Simulation summary

* hydroxylated m-HfO2(-111) with terminal and bridging OH coverages of 2.3 and 2.3 nm⁻², C atom (bonded to 3 H and Si; one of 3 alike) of intact adsorbed SiMe3(OEt), surface coverage 0.76 nm⁻²: PBEsol ΔSCF on r²SCAN+rVV10 geometries (remark: its lab check passed, but had no case like this) core-level C 1s binding energy (from the vacuum level of the adsorbate-free surface, calibrated to one measured line) 289.23 eV